amorphous In-Ga-Zn oxide (In:Ga:Zn = 3:1:1), In atom (bonded to 5 O at 2.07 to 2.26 Å), defect-free, quenched sample 4 / HSE06 on r2SCAN geometries (remark: such values missed their lab check, which had only other elements; a learned potential made the glass) / quadrupole coupling C_Q of ¹¹⁵In: -156 MHz